Relaxed structures from a DFT study of a Ga vacancy near the interface of pseudomorphic Al0.5Ga0.5N on GaN(0001)

They can include metastable forms and reference structures, such as a clean host or a free molecule. Learned potentials proposed many of the starting structures, and made any amorphous part.

A periodic cell (Al40Ga119N160, charge +3), relaxed in HSE06:
319
Lattice="12.7344 0 0 0 11.0283 0 0 0 25.6158" pbc="T T T"
N 3.188 1.845 0.688
N 6.376 1.848 0.749
N 9.562 1.844 0.685
N 0.014 1.85 0.736
N 1.6 4.602 0.686
N 4.788 4.603 0.746
N 7.967 4.6 0.7
N 11.162 4.604 0.732
N 0.011 7.358 0.688
N 3.19 7.362 0.728
N 6.375 7.363 0.681
N 9.568 7.362 0.727
N 1.602 10.122 0.732
N 4.78 10.116 0.685
N 7.971 10.117 0.727
N 11.152 10.117 0.685
Ga 1.605 0.929 1.345
Ga 4.769 0.919 1.32
Ga 7.981 0.924 1.327
Ga 11.153 0.923 1.323
Ga 0.021 3.688 1.346
Ga 3.181 3.679 1.319
Ga 6.382 3.688 1.342
Ga 9.569 3.679 1.314
Ga 1.596 6.435 1.331
Ga 7.967 6.45 1.31
Ga 11.162 6.445 1.338
Ga 4.787 6.456 1.326
Ga 0.006 9.194 1.325
Ga 3.193 9.201 1.336
Ga 6.371 9.199 1.319
Ga 9.569 9.202 1.333
N 1.613 0.934 3.318
N 4.772 0.921 3.304
N 7.985 0.923 3.3
N 11.16 0.928 3.296
N 0.032 3.688 3.321
N 3.191 3.68 3.299
N 9.585 3.681 3.293
N 1.606 6.429 3.307
N 11.164 6.442 3.306
N 4.789 6.461 3.291
N 7.978 6.457 3.285
N 0.015 9.196 3.297
N 3.194 9.201 3.301
N 6.378 9.204 3.29
N 9.571 9.204 3.3
N 6.386 3.689 3.364
Ga 0.015 1.847 3.921
Ga 6.379 1.801 3.859
Ga 9.576 1.843 3.912
Ga 3.194 1.854 3.936
Ga 1.618 4.602 3.948
Ga 4.751 4.64 3.866
Ga 8.023 4.632 3.856
Ga 11.177 4.608 3.918
Ga 0.022 7.362 3.923
Ga 3.19 7.367 3.921
Ga 6.382 7.37 3.912
Ga 9.578 7.369 3.908
Ga 1.603 10.118 3.918
Ga 4.783 10.104 3.918
Ga 7.975 10.108 3.909
Ga 11.164 10.12 3.915
N 6.378 1.831 5.895
N 9.568 1.849 5.889
N 0.016 1.851 5.895
N 3.207 1.871 5.936
N 4.794 4.636 5.881
N 8.009 4.619 5.886
N 11.182 4.603 5.897
N 0.025 7.356 5.894
N 3.195 7.36 5.877
N 6.394 7.367 5.87
N 9.577 7.363 5.882
N 1.606 10.126 5.888
N 4.788 10.111 5.89
N 7.974 10.123 5.884
N 11.162 10.123 5.885
Ga 6.391 3.698 6.039
N 1.662 4.586 5.953
Ga 1.598 0.927 6.507
Ga 4.775 0.905 6.495
Ga 7.989 0.923 6.488
Ga 11.164 0.926 6.508
Ga 0.042 3.681 6.52
Ga 9.597 3.679 6.487
Ga 1.619 6.446 6.522
Ga 11.168 6.446 6.507
Ga 7.977 6.472 6.481
Ga 0.016 9.198 6.505
Ga 3.186 9.189 6.509
Ga 6.384 9.197 6.507
Ga 9.573 9.205 6.49
Ga 3.274 3.7 6.557
Ga 4.797 6.482 6.568
N 4.785 6.542 8.444
N 1.581 0.933 8.479
N 4.753 0.885 8.47
N 7.968 0.95 8.467
N 11.144 0.939 8.478
N 0.067 3.681 8.494
N 9.578 3.679 8.463
N 1.604 6.43 8.49
N 11.154 6.439 8.48
N 7.976 6.475 8.454
N 3.15 9.204 8.477
N 6.397 9.219 8.476
N 9.572 9.216 8.462
N 12.73 9.196 8.471
N 3.373 3.707 8.711
Ga 9.569 1.844 9.127
Ga 12.73 1.845 9.128
Ga 11.219 4.612 9.112
Ga 3.222 7.332 9.075
Ga 6.327 7.344 9.075
Ga 0.016 7.365 9.112
Ga 9.595 7.407 9.107
Ga 4.756 10.024 9.099
Ga 1.572 10.101 9.11
Ga 7.988 10.081 9.107
Ga 11.16 10.128 9.111
Ga 6.344 1.485 9.217
Ga 3.163 1.717 9.171
Ga 1.607 4.645 9.181
Ga 8.28 4.805 9.196
N 4.575 3.937 9.36
N 4.603 4.143 10.609
N 7.926 4.6 11.03
N 3.136 1.766 11.091
N 6.354 1.782 11.072
N 9.536 1.841 11.068
N 12.705 1.838 11.082
N 1.524 4.607 11.105
N 11.101 4.595 11.064
N 9.53 7.347 11.063
N 12.716 7.35 11.068
N 3.141 7.35 11.062
N 6.37 7.36 11.052
N 1.551 10.095 11.069
N 4.762 10.092 11.061
N 7.96 10.11 11.063
N 11.129 10.111 11.065
Ga 6.369 3.628 11.611
Ga 1.526 0.88 11.737
Ga 7.988 0.897 11.739
Ga 11.125 0.907 11.731
Ga 3.013 3.591 11.719
Ga 9.546 3.656 11.74
Ga 12.674 3.668 11.734
Ga 1.552 6.443 11.747
Ga 11.129 6.436 11.714
Ga 7.944 6.46 11.74
Ga 3.138 9.217 11.711
Ga 6.375 9.224 11.722
Ga 9.553 9.188 11.717
Ga 12.702 9.178 11.729
Ga 4.728 0.877 11.759
Ga 4.754 6.739 11.769
N 6.351 3.705 13.547
N 3.133 3.656 13.642
N 4.787 6.449 13.631
N 1.595 0.932 13.668
N 4.725 0.895 13.687
N 7.97 0.939 13.661
N 11.089 0.901 13.683
N 0.001 3.691 13.668
N 9.49 3.659 13.674
N 1.54 6.418 13.691
N 7.911 6.414 13.672
N 11.152 6.449 13.655
N 3.196 9.206 13.653
N 6.322 9.171 13.673
N 9.563 9.207 13.657
N 12.683 9.171 13.684
Al 3.156 1.826 14.28
Ga 6.348 1.843 14.276
Al 9.534 1.836 14.286
Ga 12.71 1.837 14.306
Al 1.559 4.597 14.279
Ga 4.751 4.587 14.266
Al 7.926 4.594 14.254
Ga 11.12 4.602 14.303
Ga 3.143 7.361 14.309
Al 6.365 7.357 14.286
Ga 9.544 7.356 14.298
Al 12.707 7.354 14.286
Ga 1.569 10.106 14.304
Al 4.757 10.099 14.286
Ga 7.949 10.108 14.302
Al 11.123 10.108 14.283
N 7.898 4.573 16.136
N 3.135 1.823 16.157
N 9.502 1.822 16.164
N 0.012 1.854 16.244
N 6.379 1.866 16.215
N 1.546 4.575 16.158
N 4.789 4.613 16.204
N 11.15 4.613 16.241
N 6.317 7.333 16.157
N 12.685 7.333 16.167
N 3.2 7.368 16.238
N 9.561 7.368 16.238
N 1.607 10.125 16.243
N 4.729 10.091 16.164
N 7.971 10.128 16.239
N 11.094 10.091 16.166
Al 1.582 0.923 16.819
Ga 4.752 0.917 16.817
Al 7.949 0.928 16.812
Ga 11.116 0.913 16.827
Ga 3.158 3.672 16.819
Al 6.355 3.683 16.811
Ga 9.519 3.672 16.819
Al 12.723 3.679 16.818
Ga 1.564 6.426 16.824
Al 4.767 6.436 16.814
Ga 7.934 6.423 16.818
Al 11.132 6.438 16.821
Al 3.176 9.196 16.822
Ga 6.343 9.187 16.826
Al 9.542 9.195 16.82
Ga 12.708 9.185 16.826
N 1.618 0.942 18.702
N 7.98 0.944 18.697
N 0.024 3.7 18.701
N 6.389 3.7 18.694
N 4.801 6.452 18.696
N 11.166 6.456 18.703
N 3.21 9.212 18.704
N 9.574 9.213 18.703
N 4.736 0.905 18.764
N 11.1 0.904 18.773
N 3.145 3.662 18.764
N 9.505 3.662 18.766
N 1.552 6.417 18.769
N 7.916 6.415 18.764
N 6.326 9.173 18.77
N 12.694 9.175 18.772
Ga 0 1.846 19.348
Al 3.17 1.838 19.345
Ga 6.366 1.848 19.349
Al 9.534 1.839 19.346
Al 1.577 4.594 19.346
Al 7.942 4.594 19.347
Ga 11.14 4.603 19.348
Al 6.352 7.349 19.346
Ga 3.184 7.359 19.349
Ga 9.549 7.36 19.348
Al 12.719 7.352 19.347
Ga 1.592 10.118 19.349
Al 4.761 10.11 19.346
Ga 7.959 10.119 19.348
Al 11.128 10.109 19.348
Ga 4.775 4.603 19.351
N 3.147 1.824 21.234
N 9.512 1.824 21.235
N 1.556 4.579 21.233
N 7.92 4.579 21.235
N 6.329 7.335 21.234
N 12.697 7.336 21.234
N 4.738 10.096 21.233
N 11.105 10.094 21.235
N 0.028 1.86 21.302
N 6.394 1.862 21.304
N 4.803 4.617 21.305
N 11.169 4.616 21.303
N 3.212 7.374 21.303
N 9.577 7.373 21.303
N 1.619 10.132 21.303
N 7.986 10.133 21.303
Al 1.595 0.927 21.872
Ga 4.763 0.919 21.873
Al 7.961 0.928 21.874
Ga 11.131 0.918 21.87
Al 0.004 3.683 21.872
Ga 3.171 3.675 21.873
Al 6.37 3.684 21.877
Ga 9.538 3.676 21.873
Ga 1.579 6.432 21.87
Al 4.778 6.441 21.875
Ga 7.947 6.431 21.872
Al 11.146 6.441 21.872
Al 3.187 9.199 21.872
Ga 6.354 9.19 21.868
Al 9.554 9.199 21.871
Ga 12.722 9.189 21.871
N 1.63 0.947 23.768
N 4.746 0.907 23.834
N 7.996 0.948 23.772
N 11.114 0.907 23.83
N 0.04 3.703 23.767
N 3.155 3.664 23.834
N 6.406 3.703 23.776
N 9.521 3.665 23.835
N 1.561 6.419 23.829
N 7.929 6.418 23.833
N 4.813 6.458 23.771
N 11.183 6.46 23.767
N 3.221 9.217 23.767
N 6.336 9.178 23.827
N 9.59 9.218 23.766
N 12.705 9.177 23.83
Ga 0.011 1.849 24.39
Al 3.183 1.842 24.398
Ga 6.375 1.848 24.393
Al 9.554 1.842 24.395
Al 1.592 4.601 24.397
Ga 4.784 4.604 24.392
Al 7.961 4.599 24.402
Ga 11.156 4.606 24.387
Al 0.002 7.357 24.398
Ga 3.189 7.363 24.386
Al 6.368 7.358 24.393
Ga 9.564 7.363 24.384
Ga 1.6 10.12 24.388
Al 4.775 10.113 24.395
Ga 7.968 10.117 24.383
Al 11.145 10.114 24.396

A periodic cell (Al40Ga119N160, charge +3), relaxed in HSE06:
319
Lattice="12.7344 0 0 0 11.0283 0 0 0 25.6158" pbc="T T T"
N 0.015 1.838 0.736
N 3.187 1.832 0.688
N 9.56 1.831 0.685
N 1.598 4.595 0.688
N 4.787 4.592 0.75
N 7.966 4.59 0.704
N 11.16 4.594 0.731
N 0.009 7.348 0.692
N 6.371 7.35 0.686
N 9.563 7.35 0.732
N 3.189 7.351 0.733
N 1.603 10.109 0.737
N 4.778 10.1 0.694
N 7.967 10.1 0.732
N 11.15 10.105 0.686
N 6.376 1.833 0.751
Ga 1.605 0.918 1.346
Ga 4.767 0.906 1.319
Ga 7.982 0.909 1.325
Ga 11.153 0.911 1.321
Ga 0.019 3.676 1.342
Ga 3.177 3.666 1.313
Ga 6.383 3.673 1.336
Ga 9.569 3.666 1.31
Ga 1.595 6.427 1.334
Ga 4.784 6.443 1.327
Ga 7.962 6.439 1.315
Ga 11.159 6.433 1.336
Ga 0.005 9.185 1.326
Ga 3.191 9.186 1.346
Ga 6.369 9.182 1.328
Ga 9.568 9.19 1.334
N 1.615 0.919 3.321
N 4.769 0.902 3.306
N 7.987 0.897 3.301
N 11.161 0.914 3.297
N 0.028 3.674 3.318
N 3.184 3.666 3.294
N 9.583 3.663 3.292
N 1.605 6.423 3.318
N 4.783 6.439 3.302
N 7.965 6.443 3.301
N 11.159 6.429 3.307
N 0.014 9.188 3.301
N 3.191 9.177 3.322
N 6.372 9.174 3.312
N 9.569 9.187 3.306
N 6.388 3.666 3.364
Ga 4.751 4.609 3.848
Ga 0.017 1.833 3.923
Ga 3.192 1.844 3.94
Ga 6.381 1.775 3.852
Ga 9.576 1.825 3.911
Ga 1.61 4.591 3.943
Ga 8.024 4.613 3.854
Ga 11.174 4.593 3.917
Ga 3.191 7.343 3.94
Ga 6.366 7.341 3.935
Ga 0.013 7.354 3.924
Ga 9.572 7.353 3.912
Ga 1.602 10.107 3.928
Ga 4.779 10.09 3.926
Ga 7.972 10.084 3.916
Ga 11.161 10.107 3.919
N 0.024 1.835 5.897
N 6.388 1.796 5.886
N 9.568 1.825 5.888
N 3.214 1.875 5.941
N 1.648 4.588 5.937
N 4.8 4.583 5.864
N 8.01 4.594 5.884
N 11.177 4.589 5.895
N 3.216 7.319 5.936
N 6.347 7.31 5.937
N 9.559 7.343 5.887
N 0.012 7.356 5.894
N 1.615 10.114 5.905
N 4.784 10.097 5.902
N 7.957 10.081 5.896
N 11.155 10.108 5.889
Ga 6.405 3.655 6.025
Ga 1.616 0.928 6.528
Ga 4.778 0.9 6.5
Ga 7.994 0.887 6.49
Ga 11.171 0.912 6.513
Ga 0.038 3.669 6.517
Ga 9.6 3.655 6.489
Ga 1.589 6.437 6.528
Ga 7.974 6.438 6.494
Ga 11.159 6.432 6.51
Ga 0.014 9.197 6.517
Ga 3.19 9.171 6.52
Ga 6.364 9.162 6.521
Ga 9.57 9.184 6.499
Ga 3.252 3.71 6.57
Ga 4.774 6.361 6.567
N 4.778 0.905 8.468
N 7.98 0.888 8.465
N 11.166 0.934 8.476
N 1.665 0.983 8.495
N 0.071 3.682 8.485
N 9.584 3.652 8.46
N 7.947 6.425 8.461
N 11.134 6.433 8.479
N 1.544 6.459 8.482
N 3.184 9.14 8.486
N 6.332 9.098 8.491
N 0.011 9.225 8.479
N 9.563 9.194 8.467
N 3.416 3.927 8.652
N 4.664 6.112 8.652
Ga 0.03 1.845 9.128
Ga 9.582 1.816 9.131
Ga 11.225 4.602 9.12
Ga 9.579 7.388 9.121
Ga 12.713 7.392 9.124
Ga 4.747 10.038 9.128
Ga 7.96 10.019 9.12
Ga 1.608 10.133 9.123
Ga 11.157 10.13 9.119
Ga 6.379 1.467 9.224
Ga 3.256 1.908 9.156
Ga 1.611 4.668 9.158
N 4.634 4.677 9.181
Ga 8.29 4.761 9.215
Ga 6.329 7.242 9.153
Ga 3.114 7.312 9.161
N 4.671 4.656 10.732
N 7.944 4.605 11.042
N 6.349 1.844 11.052
N 9.541 1.842 11.065
N 3.183 1.865 11.075
N 12.72 1.852 11.075
N 1.546 4.63 11.084
N 11.113 4.602 11.065
N 6.342 7.35 11.071
N 3.129 7.381 11.089
N 9.521 7.357 11.065
N 12.703 7.375 11.07
N 1.575 10.132 11.071
N 4.762 10.124 11.066
N 7.933 10.113 11.063
N 11.126 10.122 11.065
Ga 6.305 3.714 11.58
Ga 1.574 0.936 11.717
Ga 4.734 0.918 11.75
Ga 7.977 0.917 11.734
Ga 11.14 0.921 11.731
Ga 3.126 3.705 11.669
Ga 9.551 3.659 11.745
Ga 12.707 3.684 11.727
Ga 11.124 6.447 11.719
Ga 1.542 6.461 11.75
Ga 4.721 6.468 11.657
Ga 7.935 6.466 11.746
Ga 3.155 9.217 11.727
Ga 6.344 9.197 11.729
Ga 9.544 9.202 11.719
Ga 12.716 9.208 11.729
N 6.353 3.721 13.539
N 3.147 3.683 13.624
N 4.782 6.444 13.597
N 4.732 0.912 13.677
N 7.971 0.948 13.654
N 11.097 0.912 13.68
N 1.61 0.952 13.653
N 0.009 3.704 13.66
N 9.497 3.666 13.676
N 1.537 6.432 13.689
N 7.91 6.424 13.673
N 11.152 6.461 13.656
N 3.2 9.221 13.66
N 6.318 9.178 13.673
N 9.562 9.218 13.655
N 12.689 9.188 13.681
Al 7.925 4.6 14.246
Al 9.537 1.843 14.282
Ga 12.722 1.849 14.296
Al 3.166 1.857 14.263
Ga 6.351 1.867 14.264
Al 1.573 4.609 14.266
Ga 4.757 4.609 14.271
Ga 11.128 4.611 14.299
Ga 3.168 7.362 14.281
Al 6.339 7.354 14.26
Ga 9.539 7.365 14.297
Al 12.711 7.368 14.283
Ga 1.578 10.125 14.296
Al 4.759 10.115 14.282
Ga 7.943 10.115 14.296
Al 11.126 10.119 14.28
N 3.14 1.835 16.147
N 7.901 4.578 16.133
N 6.314 7.337 16.144
N 9.505 1.826 16.161
N 0.016 1.862 16.238
N 6.383 1.874 16.21
N 1.55 4.581 16.151
N 4.793 4.619 16.213
N 11.154 4.619 16.238
N 12.686 7.342 16.166
N 3.204 7.374 16.225
N 9.561 7.375 16.237
N 1.609 10.135 16.238
N 4.732 10.101 16.161
N 7.972 10.134 16.235
N 11.095 10.098 16.163
Al 1.588 0.932 16.81
Ga 4.754 0.927 16.808
Al 7.949 0.933 16.806
Ga 11.121 0.92 16.821
Ga 3.162 3.68 16.815
Al 6.357 3.688 16.809
Ga 9.521 3.678 16.812
Al 12.728 3.687 16.811
Ga 1.57 6.434 16.812
Al 4.767 6.442 16.808
Ga 7.929 6.43 16.807
Al 11.133 6.444 16.816
Al 3.178 9.201 16.81
Ga 6.343 9.189 16.816
Al 9.543 9.201 16.815
Ga 12.712 9.194 16.821
N 1.621 0.946 18.698
N 7.981 0.945 18.695
N 0.026 3.702 18.698
N 6.391 3.701 18.694
N 4.801 6.455 18.695
N 11.167 6.458 18.702
N 3.21 9.213 18.697
N 9.575 9.215 18.701
N 4.738 0.908 18.761
N 11.102 0.907 18.77
N 3.146 3.664 18.764
N 9.507 3.664 18.764
N 1.553 6.42 18.764
N 7.916 6.417 18.76
N 6.327 9.174 18.766
N 12.695 9.178 18.77
Ga 0.002 1.849 19.342
Al 3.172 1.84 19.341
Ga 6.367 1.849 19.344
Al 9.535 1.84 19.341
Al 1.579 4.597 19.341
Ga 4.777 4.605 19.346
Al 7.944 4.596 19.342
Ga 11.142 4.604 19.342
Ga 3.185 7.361 19.342
Al 6.353 7.351 19.341
Ga 9.549 7.361 19.342
Al 12.722 7.354 19.341
Ga 1.594 10.12 19.342
Al 4.762 10.111 19.338
Ga 7.958 10.12 19.342
Al 11.129 10.111 19.343
N 3.148 1.821 21.234
N 9.512 1.821 21.234
N 1.556 4.577 21.232
N 7.92 4.577 21.235
N 6.329 7.333 21.233
N 12.698 7.334 21.232
N 4.738 10.093 21.231
N 11.105 10.091 21.234
N 0.029 1.858 21.301
N 6.394 1.859 21.304
N 4.804 4.614 21.305
N 11.17 4.614 21.302
N 3.212 7.372 21.302
N 9.577 7.371 21.302
N 1.621 10.129 21.301
N 7.986 10.13 21.302
Al 1.595 0.924 21.868
Ga 4.764 0.915 21.869
Al 7.962 0.924 21.871
Ga 11.132 0.915 21.866
Al 0.004 3.681 21.868
Ga 3.172 3.673 21.869
Al 6.371 3.681 21.874
Ga 9.539 3.673 21.868
Ga 1.58 6.43 21.866
Al 4.778 6.438 21.871
Ga 7.947 6.429 21.869
Al 11.146 6.438 21.868
Al 3.187 9.196 21.868
Ga 6.354 9.187 21.865
Al 9.554 9.195 21.868
Ga 12.723 9.186 21.867
N 1.63 0.939 23.768
N 4.746 0.898 23.836
N 7.995 0.939 23.773
N 11.114 0.899 23.83
N 0.04 3.696 23.767
N 3.154 3.657 23.835
N 6.405 3.695 23.777
N 9.52 3.657 23.835
N 1.561 6.413 23.829
N 7.928 6.412 23.835
N 4.812 6.451 23.773
N 11.182 6.454 23.768
N 3.221 9.21 23.769
N 6.335 9.17 23.829
N 9.589 9.21 23.767
N 12.705 9.17 23.831
Ga 0.011 1.841 24.386
Al 3.182 1.834 24.394
Ga 6.375 1.838 24.39
Al 9.554 1.834 24.392
Al 1.591 4.595 24.395
Ga 4.784 4.597 24.389
Al 7.96 4.593 24.4
Ga 11.155 4.598 24.383
Al 0.002 7.35 24.397
Ga 3.188 7.356 24.384
Al 6.367 7.35 24.392
Ga 9.562 7.355 24.383
Ga 1.6 10.112 24.388
Al 4.774 10.104 24.398
Ga 7.966 10.107 24.382
Al 11.144 10.107 24.394

A periodic cell (Al40Ga119N160, charge +2, net moment 1 μB), relaxed in HSE06:
319
Lattice="12.7344 0 0 0 11.0283 0 0 0 25.6158" pbc="T T T"
N 0.021 1.834 0.738
N 3.197 1.834 0.697
N 6.382 1.829 0.737
N 9.563 1.829 0.688
N 1.609 4.589 0.698
N 4.793 4.589 0.741
N 7.973 4.588 0.691
N 11.163 4.589 0.735
N 0.014 7.345 0.694
N 3.2 7.346 0.745
N 6.374 7.342 0.696
N 9.563 7.344 0.735
N 1.61 10.106 0.741
N 4.785 10.101 0.7
N 7.971 10.099 0.735
N 11.154 10.101 0.688
Ga 4.783 0.91 1.34
Ga 7.98 0.91 1.343
Ga 11.155 0.909 1.329
Ga 3.196 3.668 1.34
Ga 6.391 3.669 1.34
Ga 9.564 3.665 1.328
Ga 1.601 6.424 1.343
Ga 7.965 6.423 1.336
Ga 11.161 6.429 1.344
Ga 0.009 9.183 1.334
Ga 6.374 9.177 1.339
Ga 9.569 9.185 1.343
Ga 1.615 0.917 1.354
Ga 0.024 3.673 1.351
Ga 4.793 6.427 1.354
Ga 3.201 9.184 1.357
N 1.625 0.918 3.327
N 4.79 0.912 3.321
N 7.983 0.901 3.31
N 11.168 0.908 3.298
N 0.036 3.672 3.321
N 3.213 3.672 3.324
N 6.4 3.659 3.309
N 9.576 3.663 3.3
N 1.611 6.423 3.324
N 4.792 6.412 3.333
N 7.966 6.42 3.315
N 11.162 6.426 3.309
N 0.02 9.185 3.305
N 3.203 9.174 3.33
N 6.377 9.167 3.317
N 9.57 9.179 3.308
Ga 0.022 1.829 3.929
Ga 6.396 1.822 3.921
Ga 9.578 1.823 3.92
Ga 1.623 4.588 3.948
Ga 4.82 4.57 3.925
Ga 7.989 4.578 3.922
Ga 11.169 4.587 3.922
Ga 0.014 7.35 3.93
Ga 3.204 7.337 3.946
Ga 6.376 7.333 3.947
Ga 9.566 7.34 3.923
Ga 1.61 10.104 3.935
Ga 4.794 10.1 3.938
Ga 7.975 10.088 3.925
Ga 11.16 10.1 3.927
Ga 3.209 1.842 3.951
N 0.032 1.831 5.899
N 6.409 1.812 5.899
N 9.582 1.815 5.883
N 4.872 4.543 5.936
N 1.653 4.59 5.945
N 8.004 4.57 5.898
N 11.185 4.586 5.89
N 3.219 7.321 5.947
N 6.349 7.308 5.948
N 9.556 7.331 5.893
N 0.013 7.353 5.897
N 1.62 10.114 5.91
N 4.793 10.104 5.909
N 7.965 10.07 5.895
N 11.155 10.096 5.893
N 3.222 1.877 5.953
Ga 1.624 0.93 6.531
Ga 4.808 0.914 6.518
Ga 8.003 0.878 6.505
Ga 11.174 0.904 6.514
Ga 9.605 3.648 6.503
Ga 0.035 3.666 6.52
Ga 3.267 3.719 6.539
Ga 4.778 6.348 6.536
Ga 1.589 6.441 6.53
Ga 7.974 6.408 6.513
Ga 11.154 6.425 6.514
Ga 0.016 9.195 6.52
Ga 3.205 9.184 6.525
Ga 6.372 9.162 6.527
Ga 9.566 9.169 6.517
Ga 6.465 3.619 6.558
N 7.99 0.873 8.465
N 11.181 0.912 8.474
N 1.671 0.996 8.499
N 4.834 0.97 8.479
N 9.586 3.644 8.46
N 0.042 3.683 8.486
N 7.915 6.35 8.472
N 11.129 6.429 8.477
N 1.548 6.471 8.488
N 6.333 9.1 8.493
N 0.016 9.222 8.481
N 3.207 9.189 8.491
N 9.544 9.158 8.481
N 3.406 3.971 8.678
N 4.626 6.105 8.679
Ga 6.454 1.91 9.035
Ga 7.928 4.477 9.029
Ga 0.022 1.844 9.125
Ga 9.582 1.809 9.098
Ga 11.145 4.595 9.112
Ga 9.525 7.316 9.111
Ga 12.69 7.391 9.121
Ga 1.606 10.147 9.119
Ga 4.798 10.12 9.122
Ga 7.948 10.065 9.111
Ga 11.137 10.106 9.112
Ga 3.279 1.879 9.162
Ga 1.537 4.68 9.158
Ga 6.369 7.26 9.157
Ga 3.086 7.384 9.161
N 4.368 4.836 9.287
N 4.603 4.699 10.689
N 9.542 1.841 11.048
N 6.349 1.865 11.003
N 7.922 4.595 10.993
N 3.182 1.865 11.077
N 12.719 1.851 11.075
N 1.536 4.634 11.082
N 11.11 4.604 11.065
N 9.516 7.35 11.063
N 3.124 7.393 11.086
N 6.343 7.353 11.072
N 12.701 7.376 11.069
N 1.573 10.135 11.069
N 4.766 10.131 11.065
N 7.934 10.11 11.062
N 11.123 10.117 11.063
Ga 6.376 3.672 11.613
Ga 1.571 0.937 11.712
Ga 4.775 0.935 11.708
Ga 7.954 0.926 11.68
Ga 11.126 0.921 11.715
Ga 3.099 3.69 11.674
Ga 9.526 3.672 11.692
Ga 12.687 3.683 11.719
Ga 7.94 6.426 11.703
Ga 11.115 6.445 11.708
Ga 1.537 6.467 11.746
Ga 4.725 6.503 11.661
Ga 3.162 9.238 11.719
Ga 6.351 9.205 11.718
Ga 9.535 9.194 11.701
Ga 12.71 9.21 11.721
N 7.965 0.952 13.627
N 3.144 3.686 13.621
N 6.346 3.723 13.556
N 4.778 6.446 13.594
N 9.562 9.217 13.647
N 4.735 0.916 13.658
N 11.095 0.912 13.672
N 1.609 0.953 13.651
N 0.007 3.705 13.656
N 9.49 3.668 13.651
N 1.537 6.433 13.686
N 7.907 6.419 13.654
N 11.152 6.461 13.651
N 3.199 9.224 13.655
N 6.317 9.178 13.668
N 12.689 9.188 13.677
Al 7.93 4.604 14.237
Al 6.346 7.355 14.245
Al 9.53 1.847 14.255
Ga 12.717 1.849 14.285
Al 3.171 1.852 14.25
Ga 6.351 1.858 14.255
Al 1.566 4.61 14.261
Ga 4.753 4.612 14.268
Ga 11.117 4.608 14.28
Ga 3.165 7.368 14.275
Ga 9.532 7.363 14.278
Al 12.706 7.368 14.275
Ga 1.576 10.126 14.288
Al 4.761 10.121 14.266
Ga 7.944 10.122 14.274
Al 11.122 10.119 14.267
N 3.141 1.835 16.139
N 9.503 1.827 16.144
N 1.55 4.582 16.147
N 7.902 4.578 16.128
N 6.315 7.337 16.135
N 0.016 1.862 16.231
N 6.383 1.873 16.205
N 4.791 4.62 16.209
N 11.153 4.618 16.227
N 12.686 7.342 16.161
N 3.204 7.376 16.221
N 9.56 7.374 16.226
N 1.609 10.135 16.233
N 4.732 10.103 16.151
N 7.972 10.135 16.222
N 11.096 10.098 16.156
Al 1.588 0.933 16.802
Ga 4.755 0.927 16.801
Al 7.951 0.932 16.795
Ga 11.118 0.921 16.808
Ga 3.161 3.679 16.808
Al 6.358 3.688 16.799
Ga 9.522 3.676 16.801
Al 12.726 3.687 16.801
Ga 1.57 6.435 16.807
Al 4.768 6.444 16.801
Ga 7.931 6.431 16.798
Al 11.131 6.443 16.805
Al 3.179 9.203 16.802
Ga 6.345 9.19 16.802
Al 9.542 9.201 16.802
Ga 12.711 9.194 16.813
N 1.622 0.945 18.692
N 7.983 0.944 18.686
N 0.027 3.702 18.692
N 6.392 3.701 18.687
N 4.802 6.455 18.689
N 11.168 6.457 18.694
N 3.212 9.213 18.692
N 9.576 9.214 18.692
N 4.739 0.907 18.755
N 11.103 0.906 18.762
N 3.147 3.663 18.759
N 9.508 3.663 18.756
N 1.555 6.419 18.76
N 7.917 6.417 18.753
N 6.329 9.174 18.756
N 12.697 9.178 18.765
Ga 0.003 1.848 19.337
Al 3.174 1.839 19.337
Ga 6.369 1.848 19.338
Al 9.537 1.839 19.334
Al 1.58 4.596 19.337
Ga 4.778 4.604 19.341
Al 7.946 4.595 19.335
Ga 11.143 4.604 19.337
Ga 3.186 7.361 19.339
Al 6.355 7.352 19.335
Ga 9.55 7.36 19.336
Al 12.722 7.353 19.337
Ga 1.596 10.119 19.339
Al 4.764 10.11 19.334
Ga 7.96 10.118 19.335
Al 11.13 10.11 19.337
N 3.15 1.819 21.229
N 9.515 1.819 21.227
N 1.558 4.576 21.229
N 7.923 4.576 21.227
N 6.332 7.333 21.227
N 12.7 7.332 21.23
N 4.741 10.091 21.227
N 11.108 10.09 21.23
N 0.032 1.856 21.298
N 6.397 1.857 21.298
N 4.806 4.613 21.299
N 11.173 4.612 21.297
N 3.215 7.37 21.299
N 9.58 7.369 21.297
N 1.624 10.128 21.299
N 7.988 10.127 21.296
Al 1.599 0.923 21.87
Ga 4.766 0.913 21.869
Al 7.965 0.922 21.868
Ga 11.134 0.914 21.866
Al 0.007 3.68 21.869
Ga 3.174 3.671 21.87
Al 6.373 3.679 21.871
Ga 9.541 3.671 21.866
Ga 1.583 6.428 21.87
Al 4.781 6.437 21.871
Ga 7.949 6.428 21.867
Al 11.149 6.436 21.868
Al 3.191 9.194 21.871
Ga 6.357 9.185 21.868
Al 9.556 9.193 21.868
Ga 12.726 9.185 21.868
N 1.636 0.937 23.77
N 4.748 0.895 23.832
N 8.001 0.935 23.767
N 11.118 0.897 23.829
N 0.045 3.694 23.768
N 3.158 3.654 23.833
N 6.409 3.693 23.77
N 9.525 3.654 23.829
N 1.566 6.411 23.833
N 7.93 6.411 23.83
N 4.816 6.45 23.77
N 11.185 6.451 23.768
N 3.226 9.207 23.771
N 6.338 9.167 23.831
N 9.592 9.207 23.766
N 12.71 9.168 23.831
Ga 0.015 1.839 24.392
Al 3.189 1.833 24.404
Ga 6.38 1.836 24.391
Al 9.556 1.832 24.398
Al 1.598 4.591 24.404
Ga 4.788 4.595 24.394
Al 7.965 4.59 24.4
Ga 11.157 4.595 24.39
Al 0.006 7.347 24.402
Al 6.37 7.346 24.403
Ga 3.196 7.352 24.396
Ga 9.562 7.351 24.39
Ga 1.606 10.11 24.394
Al 4.779 10.103 24.406
Ga 7.97 10.107 24.39
Al 11.147 10.104 24.398
